Computed values

SrMgHfTiO6 (F-43m), at the lattice parameters of BaMgHfTiO6
functional: PBEsol
mean distance to the nearest neighbour: 2.137 Å
mean distance from the Sr site to its 12 nearest neighbours: 2.834 Å

AgCdInSb2 (Cmc21), under biaxial strain of +2% in the (001) plane, other dimensions fixed
functional: PBE
mean distance to the nearest neighbour: 2.947 Å
shortest distance from In to its first shell of neighbours: 2.999 Å
longest distance from In to its first shell of neighbours: 3.207 Å

palladium(II) selenide (P42/m), uniaxial ε_[110] = -3.6%, ε⊥ = 0
functional: PBEsol
mean distance to the nearest neighbour: 2.408 Å
shortest distance from Se to its first shell of neighbours: 2.402 Å
longest distance from Se to its first shell of neighbours: 2.431 Å

IrCu2 (I4/mmm), under biaxial strain of -1.5% in the (110) plane, other dimensions fixed
functional: PBEsol
mean distance to the nearest neighbour: 2.502 Å
shortest distance from Cu to its first shell of neighbours: 2.464 Å
longest distance from Cu to its first shell of neighbours: 2.614 Å

GeSb2Se2Te2, 2D slab, +2% in-plane uniaxial strain perpendicular to the shortest lattice vector, other dimensions fixed
functional: rVV10
mean distance to the nearest neighbour: 2.909 Å
height between the outermost atoms: 10.92 Å
shortest distance from Te to its first shell of neighbours: 3.020 Å
longest distance from Te to its first shell of neighbours: 3.222 Å

Sr2PbGeO6 (Fm-3m), at the lattice parameters of Sr2PbSnO6
functional: r2SCAN
mean distance to the nearest neighbour: 2.170 Å
mean distance from the Ge site to its 6 nearest neighbours: 1.947 Å

WPN3 (Amm2), under biaxial strain of +2% in the (010) plane, other dimensions fixed
functional: PBEsol
mean distance to the nearest neighbour: 1.730 Å
shortest distance from W to its first shell of neighbours: 2.036 Å
longest distance from W to its first shell of neighbours: 2.052 Å

InGaAsP (Cm), -3% biaxial strain in the (010) plane, other dimensions held
functional: PBEsol
mean distance to the nearest neighbour: 2.388 Å
shortest distance from Ga to its first shell of neighbours: 2.305 Å
longest distance from Ga to its first shell of neighbours: 2.456 Å

SnGeSi (Pmm2), uniaxial ε_[001] = +1.5%, ε⊥ = 0
functional: r2SCAN
mean distance to the nearest neighbour: 2.524 Å
shortest distance from Si to its first shell of neighbours: 2.437 Å
longest distance from Si to its first shell of neighbours: 2.600 Å

Pb3Tl2O5F2 (I4/mmm), at the lattice parameters of Pb3In2O5F2
functional: PBEsol
mean distance to the nearest neighbour: 2.278 Å
mean distance from the Tl site to its 6 nearest neighbours: 2.157 Å

Pd2Ni2SiGe3 (Pm), uniaxial ε_[100] = +3%, ε⊥ = 0
functional: r2SCAN
mean distance to the nearest neighbour: 2.398 Å
shortest distance from Si to its first shell of neighbours: 2.374 Å
longest distance from Si to its first shell of neighbours: 2.772 Å

TiAl2 (Cmmm), uniaxial ε_[001] = +2.25%, ε⊥ = 0
functional: PBE
mean distance to the nearest neighbour: 2.739 Å
shortest distance from Ti to its first shell of neighbours: 2.735 Å
longest distance from Ti to its first shell of neighbours: 3.008 Å

Sb4S2TeSeI4 (Pm), +1.2% shear deformation between [010] and [100]
functional: PBE+D3(BJ)
mean distance to the nearest neighbour: 2.789 Å
shortest distance from S to its first shell of neighbours: 2.498 Å
longest distance from S to its first shell of neighbours: 2.718 Å

Sn2S3Se, 2D slab, isotropic in-plane strain of +1%
functional: PBEsol
mean distance to the nearest neighbour: 2.601 Å
height between the outermost atoms: 3.069 Å
shortest distance from Se to its first shell of neighbours: 2.691 Å
longest distance from Se to its first shell of neighbours: 2.695 Å

CdSnS3 (R32), +3% shear deformation between [0001] and [11-20]
functional: PBEsol
mean distance to the nearest neighbour: 2.552 Å
shortest distance from Cd to its first shell of neighbours: 2.542 Å
longest distance from Cd to its first shell of neighbours: 2.852 Å

BaPbHf2S6 (P4/mmm), at the lattice parameters of BaPbTi2S6
functional: PBEsol
mean distance to the nearest neighbour: 2.555 Å
mean distance from the Hf site to its 6 nearest neighbours: 2.367 Å